Calculated properties

crystal & symmetry & functional & result \\
\hline
Cs4PCl & R-3m & r2SCAN+rVV10 & electron effective mass in the ab plane 0.33 m0; c-axis electron effective mass 0.20 m0 \\
ScY2Ca & P4/mmm & DFT (r2SCAN) & hyperbolic bandwidth 0.00 eV; average interband ε₂ between 800 and 2500 nm 34 \\